| crystal | space group | functional | result |
|---|---|---|---|
| ZrNbB4 | P6/mmm | DFT (r2SCAN) | density 6.47 g/cm³; energy above competing phases -2 meV/atom; cohesive energy 7.06 eV/atom; states at Fermi level 0.23 per eV per atom |
| Y2Zn3Si | P6/mmm | r2SCAN+rVV10 | density 5.70 g/cm³; energy above competing phases 22 meV/atom; cohesive energy 3.66 eV/atom; states at Fermi level 0.52 per eV per atom |
| Nb2BeB2 | Cmcm | DFT (r2SCAN) | density 6.76 g/cm³; energy above competing phases 59 meV/atom; cohesive energy 6.52 eV/atom; states at Fermi level 0.17 per eV per atom |
| Tl5Te2Br | I4/mcm | DFT (PBEsol) | density 8.87 g/cm³; states at Fermi level 0.02 per eV per atom |
| Rb2CoH5 | P4/mmm | DFT (r2SCAN) | density 3.02 g/cm³; energy above competing phases 50 meV/atom; cohesive energy 2.41 eV/atom |
| Na2Sr2PbO5 | Cm | DFT (r2SCAN) | density 5.68 g/cm³; energy above competing phases 42 meV/atom; cohesive energy 4.32 eV/atom |
| DyRh2Sn | I4/mmm | DFT (r2SCAN) | density 11.27 g/cm³; energy above competing phases -16 meV/atom; states at Fermi level 0.35 per eV per atom |
| Tm2PtO2Se2Cl2 | P-3m1 | vdW-DF-cx | density 7.31 g/cm³; energy above competing phases 17 meV/atom |
| Cs3Ge3BrCl8 | Amm2 | r2SCAN+rVV10 | density 3.53 g/cm³; energy above competing phases 5 meV/atom; cohesive energy 3.32 eV/atom |
| VCrB4 | R3m | DFT (r2SCAN) | density 5.02 g/cm³; energy above competing phases 62 meV/atom; cohesive energy 5.99 eV/atom; states at Fermi level 0.34 per eV per atom |
| barium tantalum oxynitride | P3_1 | DFT (r2SCAN) | density 8.67 g/cm³; energy above competing phases -44 meV/atom; cohesive energy 6.75 eV/atom |
| LaAlGeH | P4/nmm | DFT (PBEsol) | density 5.74 g/cm³; states at Fermi level 0.35 per eV per atom |
| Rb2Au2Cl5 | P-1 | rev-vdW-DF2 | density 4.05 g/cm³; energy above competing phases 63 meV/atom; states at Fermi level 0.05 per eV per atom |
| SrGa2I4 | Cmmm | r2SCAN+rVV10 | density 4.44 g/cm³; energy above competing phases 81 meV/atom; cohesive energy 2.95 eV/atom |
| Sr2SiS3F2 | Pnma | DFT (r2SCAN) | density 3.56 g/cm³; energy above competing phases -24 meV/atom; cohesive energy 4.93 eV/atom |
| HoCuS2 | Pnma | DFT (r2SCAN) | density 5.96 g/cm³; energy above competing phases -10 meV/atom |